| Formula | Symmetry | Case | Theory | Remark | Result |
|---|---|---|---|---|---|
| HfTaC2(110) slab | #123 | 9.0 Å thick | PBEsol | - | average distance from each atom to its closest neighbor 2.185 angstrom; film thickness measured between the outermost atomic centers 6.837 angstrom; minimum interatomic distance 2.061 angstrom |
| ZnI2 | P42/nmc | sheet, 1 layer | r2SCAN+D3(BJ) | - | average distance from each atom to its closest neighbor 2.625 angstrom; thickness t measured between outermost atomic centres 3.222 angstrom; a 4.144 angstrom |
| NiSi2 (nickel disilicide) | #225 | (111)-oriented surface, 9.3 Å thick | LDA | - | average distance from each atom to its closest neighbor 2.293 angstrom; film thickness measured between the outermost atomic centers 7.479 angstrom; minimum interatomic distance 2.281 angstrom |
| ZrNb3(010) slab | #65 | 12.0 Å thick | PBEsol | - | average distance from each atom to its closest neighbor 2.812 angstrom; film thickness measured between the outermost atomic centers 9.968 angstrom; minimum interatomic distance 2.748 angstrom |
| Au2Al | - | (001) film, about 9 Å thick, with Ga for the outermost Au | PBEsol | - | average distance from each atom to its closest neighbor 2.736 angstrom; thickness t measured between outermost atomic centres 7.690 angstrom; d_NN between a substituted site and the rest of the film 2.925 angstrom |
| γ-P3N5 | Imm2 | (100) surface, 3.9 Å film | r2SCAN | - | average distance from each atom to its closest neighbor 1.556 angstrom; film thickness measured between the outermost atomic centers 2.847 angstrom; minimum interatomic distance 1.135 angstrom |
| ThNi2P2 | P4/nmm | (100) surface, 8.1 Å film | r2SCAN | - | average distance from each atom to its closest neighbor 2.365 angstrom; film thickness measured between the outermost atomic centers 6.697 angstrom; minimum interatomic distance 2.193 angstrom |
| ordered Cd0.25Zn0.75O(010) slab | #8 | 8.3 Å thick | PBEsol | - | average distance from each atom to its closest neighbor 1.951 angstrom; film thickness measured between the outermost atomic centers 7.026 angstrom; minimum interatomic distance 1.861 angstrom |
| Hg3O2Cl2(001) slab | #14 | 9.6 Å thick | PBE | doubtful: the cells may differ in a second way, such as a distortion that only some of them made, so their differences needn't come from the stated change | average distance from each atom to its closest neighbor 2.148 angstrom; film thickness measured between the outermost atomic centers 12.71 angstrom; minimum interatomic distance 1.998 angstrom |
| Si2CGe(11-20) slab | #156 | 6.8 Å thick | PBEsol | - | average distance from each atom to its closest neighbor 1.991 angstrom; film thickness measured between the outermost atomic centers 6.766 angstrom; minimum interatomic distance 1.822 angstrom |
| PtPdGeSi(010) slab | #26 | 6.2 Å thick | PBE | - | average distance from each atom to its closest neighbor 2.406 angstrom; film thickness measured between the outermost atomic centers 4.815 angstrom; minimum interatomic distance 2.340 angstrom |
| ScGe2SbSe5 | P3m1 | sheet, 2 layers | rev-vdW-DF2 | - | average distance from each atom to its closest neighbor 2.753 angstrom; thickness t measured between outermost atomic centres 29.22 angstrom; mean spacing of neighbouring layers 16.11 angstrom |
| MnZnCl4 | #12 | 2D sheet, layer count 1 | rVV10 | - | average distance from each atom to its closest neighbor 2.514 angstrom; thickness t measured between outermost atomic centres 2.809 angstrom; a 3.643 angstrom; lattice constant b 6.326 angstrom |
| dhcp Co | P63/mmc | (0001) surface, 4.0 Å film | PBEsol | - | average distance from each atom to its closest neighbor 2.357 angstrom; film thickness measured between the outermost atomic centers 1.885 angstrom; minimum interatomic distance 2.357 angstrom |
| CaCo2As2 | I4/mmm | (101) surface, 7.4 Å film | PBEsol | - | average distance from each atom to its closest neighbor 2.372 angstrom; film thickness measured between the outermost atomic centers 6.479 angstrom; minimum interatomic distance 2.203 angstrom |
| VPdNi(110) slab | #44 | 4.3 Å thick | PBE | - | average distance from each atom to its closest neighbor 2.406 angstrom; film thickness measured between the outermost atomic centers 2.233 angstrom; minimum interatomic distance 2.335 angstrom |
| MoSi2-type Ti2Pd | I4/mmm | (110) surface, 4.4 Å film | PBE | - | average distance from each atom to its closest neighbor 2.657 angstrom; film thickness measured between the outermost atomic centers 2.592 angstrom; minimum interatomic distance 2.645 angstrom |
| In (indium metal) | - | (111)-cut slab, roughly 10 Å in thickness, outermost In sites occupied by Pb | PBE | - | average distance from each atom to its closest neighbor 3.150 angstrom; thickness t measured between outermost atomic centres 7.747 angstrom; d_NN between a substituted site and the rest of the film 3.141 angstrom |
| Li2Au5(100) slab | #12 | 9.4 Å thick | PBEsol | - | average distance from each atom to its closest neighbor 2.721 angstrom; film thickness measured between the outermost atomic centers 8.259 angstrom; minimum interatomic distance 2.676 angstrom |
| LaNiSi(110) slab | #109 | 4.4 Å thick | PBE | - | average distance from each atom to its closest neighbor 2.420 angstrom; film thickness measured between the outermost atomic centers 3.108 angstrom; minimum interatomic distance 2.241 angstrom |
| Pb2ZrTiO6 (lead zirconate titanate 50/50) | #38 | (010)-oriented surface, 8.0 Å thick | PBEsol | - | average distance from each atom to its closest neighbor 2.013 angstrom; film thickness measured between the outermost atomic centers 7.714 angstrom; minimum interatomic distance 1.779 angstrom |
| low cristobalite (silicon(IV) oxide) | - | (001)-oriented surface, 5.3 Å thick | PBEsol | - | average distance from each atom to its closest neighbor 1.572 angstrom; film thickness measured between the outermost atomic centers 3.543 angstrom; minimum interatomic distance 1.528 angstrom |
| wurtzite gallium monoarsenide(10-10) slab | #186 | 14.1 Å thick | PBE | - | average distance from each atom to its closest neighbor 2.470 angstrom; film thickness measured between the outermost atomic centers 12.28 angstrom; minimum interatomic distance 2.403 angstrom |
| 1T-PtSe2 | P-3m1 | sheet, 1 layer | rev-vdW-DF2 | - | average distance from each atom to its closest neighbor 2.521 angstrom; thickness t measured between outermost atomic centres 2.657 angstrom; a 3.711 angstrom |